Simulation summary

crystal & functional & remark & result \\
\hline
P-6m2 WC(10-10) on Pm-3m CoAl(100), fit 2 & r2SCAN+rVV10 & - & work of separation 6.89 J/m²; shortest distance across 2.01 Å; contact potential 1.29 eV \\
Fm$\bar{3}$m Cu(100)/Cmcm ZrSi$_2$(010) junction & r2SCAN+rVV10 & - & work of separation 4.25 J/m²; shortest distance across 2.37 Å; contact potential 0.420 eV \\
R$\bar{3}$m KLuS$_2$(10$\bar{1}$4)/I$\bar{4}$2d CdSnAs$_2$(110) junction & r2SCAN+rVV10 & - & work of separation 0.492 J/m²; shortest distance across 2.58 Å; interface dipole -1.07 eV \\
Aem2 Ta3S2(010) on Fm-3m Cu(100), fit 3 & r2SCAN+rVV10 & - & work of separation 1.08 J/m²; shortest distance across 2.15 Å; contact potential 0.285 eV \\
Cmcm KCuO$_2$(010)/Fm$\bar{3}$m SrS(100) junction & r2SCAN+rVV10 & - & work of separation 0.295 J/m²; shortest distance across 2.90 Å; interface dipole -1.36 eV \\
F$\bar{4}$3m AgI(100)/I4$_1$/amd Mg$_2$NF(001) junction & r2SCAN+rVV10 & - & work of separation 0.603 J/m²; shortest distance across 2.23 Å; interface dipole 1.24 eV \\
Fm$\bar{3}$m Cu(110)/P$\bar{6}$2m Pt$_2$Ge(10$\bar{1}$0) junction & r2SCAN+rVV10 & - & work of separation 3.18 J/m²; shortest distance across 2.29 Å; contact potential -0.548 eV \\
I$\bar{4}$3d Cu$_{15}$Si$_4$(100)/Ccce AuSn$_4$(010) junction & r2SCAN+rVV10 & - & work of separation 1.67 J/m²; shortest distance across 2.64 Å; contact potential 0.430 eV \\
K(110)/rock salt-type VN(110) stack & r2SCAN+rVV10 & - & work of separation 1.23 J/m²; work of adhesion (at most twice the metal's surface energy) 0.265 J/m²; contact angle 0 degrees; spacing 2.25 Å \\
Fm-3m TiN(100) on I41/amd HfSiO4(110) & r2SCAN+rVV10 & this method failed a lab check: work of separation & work of separation 1.03 J/m² \\
Fm$\bar{3}$m Pd(100)/Fm$\bar{3}$m HoS(100) junction & r2SCAN+rVV10 & - & work of separation 3.33 J/m²; shortest distance across 2.85 Å; contact potential 2.77 eV \\
F$\bar{4}$3m GaAs(100)/I4$_1$/a SrMoO$_4$(001) junction & r2SCAN+rVV10 & - & work of separation 0.809 J/m²; shortest distance across 2.05 Å; interface dipole 0.760 eV \\